Calculated properties

Q: What does r2SCAN + spin-orbit coupling give for C$_{16}$H$_{10}$O$_2$S (P$\bar{1}$)?
A: The valence spin splitting is 0.00 meV, the valence spin splitting coefficient α is 0.00 eV Å, the conduction spin splitting is 0.00 meV and the conduction spin splitting coefficient α is 0.00 eV Å.